Computed values

TaTe4 (P4/mcc), (110) surface, ending in Te over Te and Ta
functional: r²SCAN+rVV10
E_vac − EF: 3.97 eV